Simulation summary

crystal & system & theory & remark & result \\
\hline
InGaZnO$_4$ quenched into the amorphous state at 3 K ps⁻¹ & O atom (bonded to 1 In, 1 Ga and 1 Zn; to 2 In, 1 Ga and 1 Zn without the defect; 3.60 Å from the defect) at an O vacancy holding two H (charge +2; as one H on metal and a hydroxyl; the missing O was bonded to 2 In, 1 Ga and 1 Zn; nearest metals Ga at 1.9 Å, Zn at 2.1 Å, In at 2.3 Å, In at 2.5 Å and Zn at 3.3 Å) & r2SCAN & such values missed their lab check; a learned potential made the glass & NQCC C_Q for ¹⁷O 4.23 MHz; asymmetry parameter η of the electric field gradient tensor 0.35 \\
amorphous Ga-Zn mixed oxide with a molar Ga-to-Zn ratio of 5:1 & O atom (bonded to 3 Ga at 1.84 to 1.88 Å), pristine, quenched model 2 & LAK on r²SCAN geometries & such values missed their lab check; a learned potential made the glass & NQCC C_Q for ¹⁷O 4.73 MHz \\
amorphous In-Ga-Zn oxide (In:Ga:Zn = 2:1:1) & O atom (bonded to 1 In, 1 Ga and 2 Zn at 1.97 to 2.25 Å), defect-free, quenched sample 7 & r2SCAN & such values missed their lab check; a learned potential made the glass; the sign means little, as η is near 1 & NQCC C_Q for ¹⁷O -2.34 MHz; asymmetry parameter η of the electric field gradient tensor 0.92 \\
amorphous mixed oxide of indium, gallium and zinc in the atomic proportions 1:4:1 & O atom (bonded to 2 Ga and 1 Zn; to 1 In, 1 Ga and 2 Zn without the defect; 3.60 Å from the defect) at an O vacancy (charge 0; the missing O was bonded to 1 In and 2 Ga; nearest metals In at 1.1 Å, Ga at 1.5 Å, Ga at 3.2 Å, Ga at 3.3 Å and Ga at 3.4 Å) & LAK on r²SCAN geometries & such values missed their lab check; a learned potential made the glass; includes a lasting rearrangement of the glass; the sign means little, as η is near 1 & NQCC C_Q for ¹⁷O -5.39 MHz \\
amorphous mixed oxide of indium, gallium and zinc in the atomic proportions 3:1:2 & O atom (bonded to 3 In and 1 Ga; 3.79 Å from the defect) at an O vacancy (charge +2; the missing O was bonded to 3 In and 1 Zn; nearest metals Zn at 1.9 Å, In at 1.9 Å, In at 2.6 Å, In at 2.9 Å and In at 3.0 Å) & r2SCAN & such values missed their lab check; a learned potential made the glass & NQCC C_Q for ¹⁷O 4.11 MHz; asymmetry parameter η of the electric field gradient tensor 0.34 \\
amorphous mixed oxide of indium, gallium and zinc in the atomic proportions 5:1:3 & O atom (bonded to 3 In; 3.42 Å from the defect) at an O vacancy (charge +2; the missing O was bonded to 2 In and 2 Zn; nearest metals In at 2.4 Å, Zn at 2.5 Å, Zn at 2.5 Å, In at 2.7 Å and Zn at 3.0 Å) & HSE06 on r²SCAN geometries & such values missed their lab check; a learned potential made the glass; the sign means little, as η is near 1 & NQCC C_Q for ¹⁷O 4.32 MHz \\
amorphous In-Zn mixed oxide with a molar In-to-Zn ratio of 5:1 & O atom (bonded to 3 In at 2.03 to 2.09 Å), pristine, quenched model 1 & HSE06 on r²SCAN geometries & such values missed their lab check; a learned potential made the glass & NQCC C_Q for ¹⁷O 5.54 MHz \\
amorphous mixed oxide of indium, gallium and zinc in the atomic proportions 3:2:1 & O atom (bonded to 3 In and 1 Ga; 2.51 Å from the defect) at interstitial H (charge +1; as a hydroxyl; nearest metals Ga at 2.4 Å, In at 2.6 Å, In at 2.9 Å, In at 2.9 Å and In at 3.1 Å) & HSE06 on r²SCAN geometries & such values missed their lab check; a learned potential made the glass; includes a lasting rearrangement of the glass & NQCC C_Q for ¹⁷O 2.38 MHz \\
amorphous In-Ga mixed oxide with a molar In-to-Ga ratio of 1:2 & O atom (bonded to 1 In and 2 Ga; 3.59 Å from the defect) at interstitial H (charge +1; as a hydroxyl; nearest metals Ga at 2.4 Å, Ga at 2.4 Å, Ga at 2.7 Å, Ga at 2.8 Å and Ga at 3.0 Å) & HSE06 on r²SCAN geometries & such values missed their lab check; a learned potential made the glass; includes a lasting rearrangement of the glass & NQCC C_Q for ¹⁷O 4.76 MHz \\
amorphous In-Ga-Zn oxide (In:Ga:Zn = 1:3:2) & O atom (neighbours Zn at 1.87 Å (which has 4 O), Zn at 1.97 Å (4 O), In at 2.03 Å (5 O); 3.18 Å from the defect) at an O vacancy (charge +2; the missing O was bonded to 2 In and 2 Zn; nearest metals In at 2.0 Å, In at 2.2 Å, Zn at 2.7 Å, Zn at 3.2 Å and Zn at 3.7 Å) & r2SCAN & such values missed their lab check; a learned potential made the glass & NQCC C_Q for ¹⁷O -3.52 MHz; asymmetry parameter η of the electric field gradient tensor 0.83 \\
amorphous mixed oxide of indium, gallium and zinc in the atomic proportions 2:1:2 & O atom (bonded to 2 In and 2 Zn; 3.02 Å from the defect) at an O vacancy holding one H (charge -1; as H on metal; the missing O was bonded to 1 In, 1 Ga and 1 Zn; nearest metals Ga at 1.8 Å, Zn at 2.0 Å, In at 2.5 Å, Zn at 3.0 Å and Zn at 3.3 Å) & LAK on r²SCAN geometries & such values missed their lab check; a learned potential made the glass; it may ionize in a larger cell; metals trap two of the electrons, and in HSE06 such forms are almost never as stable as charge +1; includes a lasting rearrangement of the glass & NQCC C_Q for ¹⁷O 2.63 MHz \\
amorphous In-Zn mixed oxide with a molar In-to-Zn ratio of 1:1 & O atom (neighbours Zn at 1.90 Å (which has 4 O), In at 2.10 Å (5 O), In at 2.12 Å (6 O); 2.37 Å from the defect) at interstitial H (charge -1; as H on metal; nearest metals In at 1.8 Å, In at 2.0 Å, In at 2.9 Å, In at 2.9 Å and In at 3.0 Å) & r2SCAN & such values missed their lab check; a learned potential made the glass; usually not the lowest form at this charge & NQCC C_Q for ¹⁷O 5.30 MHz; asymmetry parameter η of the electric field gradient tensor 0.27 \\
glassy Ga$_2$O$_3$ & O atom (bonded to 3 Ga at 1.85 to 1.94 Å) (the higher in coupling of 2 such), pristine, quenched model 1 & r2SCAN & such values missed their lab check; a learned potential made the glass & NQCC C_Q for ¹⁷O 4.61 MHz; asymmetry parameter η of the electric field gradient tensor 0.84 \\
amorphous mixed oxide of indium, gallium and zinc in the atomic proportions 10:1:1 & O atom (bonded to 3 In; to 3 In and 1 Zn without the defect; 2.61 Å from the defect) at an O vacancy (charge +2; the missing O was bonded to 3 In; nearest metals In at 1.9 Å, In at 2.2 Å, In at 2.6 Å, In at 3.5 Å and In at 3.7 Å) & HSE06 on r²SCAN geometries & such values missed their lab check; a learned potential made the glass; the structure isn't a minimum in HSE06; includes a lasting rearrangement of the glass & NQCC C_Q for ¹⁷O 5.05 MHz \\
amorphous mixed oxide of indium, gallium and zinc in the atomic proportions 5:1:6 & O atom (bonded to 1 In and 3 Zn; 3.78 Å from the defect) at an O vacancy (charge +2; the missing O was bonded to 2 In and 2 Zn; nearest metals Zn at 2.3 Å, In at 2.4 Å, Zn at 2.5 Å, In at 2.6 Å and Zn at 3.0 Å) & LAK on r²SCAN geometries & such values missed their lab check; a learned potential made the glass & NQCC C_Q for ¹⁷O -1.49 MHz \\
amorphous mixed oxide of indium, gallium and zinc in the atomic proportions 4:1:1 & O atom (bonded to 3 In and 1 Ga; 2.89 Å from the defect) at interstitial H (charge -1; as a hydroxyl; nearest metals In at 2.4 Å, Zn at 2.5 Å, In at 2.5 Å, In at 2.8 Å and In at 2.9 Å) & HSE06 on r²SCAN geometries & such values missed their lab check; a learned potential made the glass; metals trap two of the electrons, and in HSE06 such forms are almost never as stable as charge +1; includes a lasting rearrangement of the glass & NQCC C_Q for ¹⁷O 1.75 MHz \\
amorphous In-Zn mixed oxide with a molar In-to-Zn ratio of 1:3 & O atom (bonded to 1 In and 3 Zn; 3.43 Å from the defect) at an O vacancy (charge 0; the missing O was bonded to 3 In and 1 Zn; nearest metals In at 2.0 Å, In at 2.0 Å, In at 2.7 Å, Zn at 2.7 Å and Zn at 2.9 Å) & HSE06 on r²SCAN geometries & such values missed their lab check; a learned potential made the glass; it may ionize in a larger cell & NQCC C_Q for ¹⁷O 4.17 MHz \\
amorphous mixed oxide of indium, gallium and zinc in the atomic proportions 1:1:4 & O atom (bonded to 1 In and 3 Zn at 1.97 to 2.12 Å), pristine, quenched model 3 & LAK on r²SCAN geometries & such values missed their lab check; a learned potential made the glass & NQCC C_Q for ¹⁷O 1.99 MHz \\